HfZrO4 in Pc, Si–Ta complex (Si_Hf–Ta_Hf), polar orthorhombic phase, Hf and Zr in alternate (001) planes, charge 0, spin 1/2, about C1 symmetry, nucleus: O with 1 Ta at 1.95 Å and 2 Zr at 2.03 to 2.11 Å, 1.95 Å from the atom with the most spin by HSE06 (remark: this charge is never the stable one) => ¹⁷O Fermi contact term 3.63 MHz, anisotropic ¹⁷O hyperfine coupling constant b (A∥ = a + 2b) -2.09 MHz, ¹⁷O NQCC 1.51 MHz, quadrupole asymmetry parameter 0.11, Voronoi spin population of the atom 0.018 electrons, net s-electron spin within the atom's projector augmented-wave sphere -0.001 electrons
alpha-Al2O3 in R-3c, interstitial Rh atom, charge +1, spin 1, about S6 symmetry, nucleus: O with 4 Al at 1.85 to 1.98 Å, 4.66 Å from the atom with the most spin, mean of 6 alike by PBEsol on HSE06 geometries => ¹⁷O Fermi contact term -1.79 MHz, anisotropic ¹⁷O hyperfine coupling constant b (A∥ = a + 2b) -0.35 MHz, ¹⁷O NQCC 2.20 MHz, Voronoi spin population of the atom 0.004 electrons
monoclinic HfO2, C–Ta complex (C_O–Ta_Hf), charge -2, spin 1/2, on the O site with 4 Hf at a mean 2.20 Å, about C1 symmetry, nucleus: O with 2 Hf at 2.03 to 2.11 Å and 1 Ta at 2.08 Å, 2.08 Å from the atom with the most spin by PBEsol on HSE06 geometries => ¹⁷O Fermi contact term 4.06 MHz, anisotropic ¹⁷O hyperfine coupling constant b (A∥ = a + 2b) -1.97 MHz, ¹⁷O NQCC -1.60 MHz, Voronoi spin population of the atom 0.038 electrons
monoclinic ZrO2 in P21/c, Ca–Ti complex (Ca_Zr–Ti_Zr), charge -1, spin 1/2, about C1 symmetry, nucleus: O with 3 Zr at 2.05 to 2.18 Å, 2.76 Å from the atom with the most spin by HSE06 (remark: this charge is never the stable one) => ¹⁷O Fermi contact term -2.55 MHz, anisotropic ¹⁷O hyperfine coupling constant b (A∥ = a + 2b) -2.97 MHz, ¹⁷O NQCC -0.64 MHz, quadrupole asymmetry parameter 0.63, Voronoi spin population of the atom 0.016 electrons, PAW-sphere p spin population of the atom 0.014 electrons
rock-salt MgO, Sc–Sc complex (Sc_Mg–Sc_Mg), charge +1, spin 1/2, about D2h symmetry, nucleus: O with 4 Mg at 2.06 to 2.16 Å and 2 Sc at 2.15 to 2.16 Å, 2.15 Å from the atom with the most spin, mean of 2 alike by HSE06 => ¹⁷O Fermi contact term 3.92 MHz, anisotropic ¹⁷O hyperfine coupling constant b (A∥ = a + 2b) -4.28 MHz, Voronoi spin population of the atom 0.047 electrons, net s-electron spin within the atom's projector augmented-wave sphere -0.001 electrons, PAW-sphere p spin population of the atom 0.001 electrons